First-principles data

Compound; Case; Theory; Remark; Result
aminated m-HfO2(001) (bridging NH2: 3.8 nm⁻², bridging OH: 3.8 nm⁻²); band of the Mo-O stretch of O bonded to Mo (one mode per cell) at the reacting site after the step N-H* + MoO2Cl2 → N-MoO2Cl* + HCl, 1.1 nm² cell; rev-vdW-DF2; "not checked against measurements; the product may have lower forms"; IR band intensity per simulation cell (electric field along the surface normal) 69 km/mol
low quartz (silica); Sn on the Si site adjacent to Ga on the Si site (SnSi–GaSi), charge 0, spin 1/2, about C1 symmetry, nucleus: O with 1 Si at 1.60 Å and 1 Ga at 1.78 Å, 2.68 Å from the atom with the most spin; HSE06; -; l = 1 component of the spin population in the atom's PAW sphere 0.057 electrons